Calculated properties

crystal  case  theory  remark  intrinsic-atomic-orbital (IAO) charge of O (ground state) [e]
SiO2 film on the Si(001) substrate in model 3  O atom (bonded to 2 Si at 1.63 to 1.65 Å with an angle of 132°; 3.3 Å from the defect's centre; 1.7 Å into the amorphous SiO2 from the interface) at an O vacancy (charge 0; 0.4 Å into the Si from the interface) in a stack  HSE06 hybrid DFT  one small model of the interface  -0.91